Calculated properties

When NbSi2(10-11) (P6222) on a Ru(0001) (P63/mmc) substrate, fit 2 is calculated with r2SCAN+rVV10, the W_sep is 4.34 J/m^2, the shortest film–substrate distance is 2.31 Å and the Φ(NbSi2) − Φ(Ru) is -0.616 eV.

When CdSe(0001)A (P63mc) on a MoS2(0001) (P63/mmc) substrate, fit 2 is calculated with r2SCAN+rVV10, the W_sep is 0.190 J/m^2, the shortest film–substrate distance is 3.12 Å and the dipole-induced potential shift at the interface is -0.259 eV.